Computed values

compound, space group, theory, electrical resistivity at 300 K [μΩ cm]
Pt₅Cu, P4/mmm, DFT (PBEsol), 12
SrCaCuGa, Amm2, r2SCAN meta-GGA, 34